- Ni2Al [C2/m]: DFT-r2SCAN unscreened free-electron (Drude) plasma energy 4.70 eV, minimum unscreened ħω_p over polarizations 3.09 eV, lowest plasmon frequency 18.97 eV, plasmonic FOM (−Re ε/Im ε) at 633 nm 0.43, fraction of incident sunlight absorbed by an opaque specimen 38 %, T_vis of a 10 nm film 28 %
- Ba₂NiTe₃O₁₂ [R3̄m, no. 166]: r2SCAN+U shear modulus 51.2 GPa, E 130 GPa, Poisson's ratio ν 0.26, density 5.81 g/cm³, B 91.6 GPa, universal anisotropy index A^U 1.3
- MgCu₅Ga₇ [Imm2, no. 44]: DFT-r2SCAN optical dielectric constant (real part, 633 nm) -25, optical dielectric constant (imaginary part, 633 nm) 32
- Y2AuSe [Cmcm]: DFT-r2SCAN 4d-projected local density of states at the Fermi level per eV per yttrium atom 0.71, 5d-projected local density of states at the Fermi level per eV per gold atom 0.065, 4p-projected local density of states at the Fermi level per eV per selenium atom 0.057
- V₂Ni₃B₂ [Cmmm, no. 65]: DFT-r2SCAN optical absorption per unit volume of a small spherical particle in water between 400 and 700 nm 12 μm²/μm³, optical absorption per unit volume of a small spherical particle in water between 700 and 1350 nm 4.0 μm²/μm³
- MnPdSb4 [P2/m]: DFT-r2SCAN magnetic moment per atom 0.00 μB per atom
- Rb₃La₂BiTe₆ [C2/m, no. 12]: r2SCAN+rVV10 V/N 39.8 Å³/atom
- Sr₃Ag₃Sn [C2/m, no. 12]: DFT-r2SCAN calculated band-gap energy 0.00 eV